[HSE06 on r²SCAN geometries] amorphous gallium zinc oxide with an atomic Ga:Zn ratio of 1:2, Zn atom (with a share of the trapped electrons; neighbours O at 2.05, 2.07 and 2.12 Å; nearest metal Zn at 2.38 Å; 1.41 Å from the defect) at an O vacancy with one H 4.0 Å away (charge -1; as H on metal; the missing O was bonded to 1 Ga and 2 Zn; the metals nearest to the vacant site are Zn at 1.4 Å, Zn at 1.7 Å, Ga at 2.1 Å, Ga at 3.1 Å and Zn at 3.2 Å) (remark: such values missed their lab check; a learned potential made the glass; metals trap two of the electrons, and in HSE06 such forms are almost never as stable as charge +1): electric quadrupole interaction constant C_Q(⁶⁷Zn) = 15.1 MHz, quadrupolar asymmetry parameter η_Q = 0.36
[transition-state theory on rev-vdW-DF2//r²SCAN+rVV10] otherwise H-terminated 3C-SiC(001)-(2×1) surface, reaction PH2* → PH* + H* (decomposition of an adsorbed fragment; the group's H moves to a surface Si atom that is bonded to its site) at the two atoms of one dimer (Si-PH2 and bare Si), in-plane supercell area 1.52 nm² (remark: r2SCAN+rVV10 missed its lab check on barriers; the reference surface relaxed to a lower form): log₁₀ of the first-order rate constant for barrier crossing at 1100 °C, in s⁻¹ = 9.7, log₁₀ of the first-order rate constant for barrier crossing at 1350 °C, in s⁻¹ = 10.3, log₁₀ of the first-order rate constant for barrier crossing at 1600 °C, in s⁻¹ = 10.6
[r2SCAN] tetragonal (P42/nmc) ZrO2 with Y on 6.25% of the cation sites and H on 3.12% of the anion sites, stress-free, one quasi-random Zr30Y2O62H2 cell (remark: not checked against measurements): tr(ε_∞)/3 = 5.04
[rev-vdW-DF2] (0001) surface of β-Si3N4 bearing 6.0 NH2 and 6.0 NH per square nanometer, band of the antisymmetric Mo-F stretch of F bonded to Mo (mixed with the motion of the slab's own bonds; 2 modes per cell) at the reacting site after the step N-H* + MoF6 → N-MoF5* + HF, 1.5 nm² per periodic cell (remark: other bonds also changed, which the equation doesn't show; the product may have lower forms): mean bond distance of the stretching bonds = 1.909 Å
[r2SCAN] diamond-cubic Ge [Fd-3m], Sb on Ge's site next to interstitial O, at the measured lattice, charge +1, C1 symmetry, atom: the defect's O, with 2 Ge as neighbours: on-site force constant along the stiffest axis (all other atoms fixed) = 37.5 eV/Å², intermediate principal value of the onsite force-constant tensor Φ_ii (all other atoms clamped) = 7.41 eV/Å², lowest eigenvalue of the single-atom Hessian (all other atoms frozen) = 0.66 eV/Å²
[r2SCAN] an extra Ti atom in amorphous SiO2, Fermi level at mid-gap (remark: not checked against measurements; a learned potential made the glass): ground-state charge state = 1 e
[LAK on r²SCAN geometries] amorphous In-Ga-Zn-O (In:Ga:Zn = 10:1:1), O atom (bonded to 2 In, 1 Ga and 1 Zn; to 3 In and 1 Ga without the defect; 3.86 Å from the defect) at interstitial H (charge -1; as a hydroxyl; nearest metals Zn at 2.5 Å, In at 2.6 Å, In at 2.8 Å, In at 2.9 Å and In at 3.3 Å) (remark: such values missed their lab check; a learned potential made the glass; it may ionize in a larger cell; metals trap two of the electrons, and in HSE06 such forms are almost never as stable as charge +1): ¹⁷O QCC (C_Q) = 3.45 MHz
[PBE0-D3(BJ)/SMD//B3LYP-D4] H3O⁺-mediated Si–O bond hydrolysis in Si(OH)3–OSi(OH)2F (SiO2 cluster model) in aqueous solution, 1 M etchant, 3 more waters treated explicitly, associative channel (remark: this method missed its lab check; a structure keeps a stray imaginary mode; probably too high, as the hydronium must stay beside the bond): ΔG‡ at 25 °C (maximum rise in G from the reactants or any prior minimum) = 89.7 kJ/mol, log10 of the Eyring rate constant per bond (s⁻¹) at 25 °C and 1 M etchant = -2.9